Computed values

DFT-HSE06 gives CaCu₂SiSe₄ [I-42m] a Debye temperature Θ_D from the average sound velocity of 207.8 K.
DFT-r2SCAN predicts that Hf2Nb2C3N [Pmmm] has a Debye temperature Θ_D from the average sound velocity of 626.5 K.